Simulation summary

We ran r2SCAN with HSE06 band edges on the point defect Cr(Ga) in beta-Ga₂O₃ (4i lattice site, nearest-neighbour shell of 6 O atoms, mean separation 2.00 Å) (remark: a further charge may be stable; the carriers may be the host's own; a charge may not be stable; this method missed its lab check) and found that its highest stable charge is 2 e.
When the point defect Cr(W) in 2H-WSe₂ is calculated with r2SCAN+rVV10 with HSE06 band edges (remark: a lower state may be missing; this method missed its lab check), the highest stable charge is 0.00 e.
When the point defect Mo(B) in BN (space group F4̄3m) is calculated with DD-RSH-CAM, the highest stable charge is 2 e and the lowest stable charge is -1 e.
We ran r2SCAN+rVV10 with HSE06 band edges on the point defect B(Te) in ZnTe (space group F4̄3m) (remark: a further charge may be stable) and found that its highest stable charge is 0.00 e and its lowest stable charge is -3 e.
When Mo on Sn's site in rutile SnO2 (space group P42/mnm) is calculated with DD-RSH-CAM (remark: a further charge may be stable), the highest stable charge is 2 e and the lowest stable charge is 0.00 e.
When the point defect Pd(Hf) in ferroelectric orthorhombic HfO₂ is calculated with DD-RSH-CAM (remark: the carriers may be the host's own; a charge may not be stable), the highest stable charge is 2 e.
When the point defect Ce(Si) in quartz (SiO₂) (space group P3₂21) is calculated with HSE06 (remark: the carriers may be the host's own; a charge may not be stable; a further charge may be stable; not checked against measurements), the highest stable charge is 2 e.
We ran r2SCAN with HSE06 band edges on Pt on Ga's site in CuAu-ordered GaAlAs2 (space group P-4m2) (an ordered alloy) (remark: a charge may not be stable) and found that its highest stable charge is 2 e.
When the point defect F(O) in cubic SrTiO₃ (space group Pm3̄m) is calculated with HSE06 (remark: a further charge may be stable; this method missed its lab check), the highest stable charge is 1 e and the lowest stable charge is 0.00 e.
When the point defect C(F) in α-AlF₃ (space group R3̄c) is calculated with r2SCAN with HSE06 band edges (remark: a further charge may be stable), the highest stable charge is 3 e.
When Zn on Sn's site in free-standing monolayer 1T-SnSe2 is calculated with dielectric-dependent range-separated hybrid r2SCAN (remark: a charge is only barely stable), the highest stable charge is 2 e and the lowest stable charge is -2 e.
When the point defect Cl(N) in Ta₃N₅ (space group Cmcm) (8f Wyckoff site, 3 Ta neighbours, mean distance 2.01 Å) is calculated with r2SCAN with HSE06 band edges (remark: a further charge may be stable), the highest stable charge is 2 e and the lowest stable charge is 0.00 e.
We ran DD-RSH-CAM on the point defect Fe(In) in InAl₇N₈ (space group Cm) (ordered alloy) (remark: this method missed its lab check) and found that its highest stable charge is 1 e and its lowest stable charge is -1 e.
We ran DD-RSH-CAM on K on Si's site in zinc-blende GeSi (space group F-43m) (remark: a further charge may be stable) and found that its highest stable charge is 1 e.
We ran r2SCAN+rVV10 with HSE06 band edges on the point defect Taᵢ in 1T-HfS₂ (remark: a lower state may be missing) and found that its highest stable charge is 5 e and its lowest stable charge is 0.00 e.
We ran r2SCAN with HSE06 band edges on the point defect Ca(C) in 4H-SiC (at the 2b Wyckoff position with 4 Si nearest neighbours, average distance 1.88 Å) (remark: a further charge may be stable) and found that its highest stable charge is 4 e.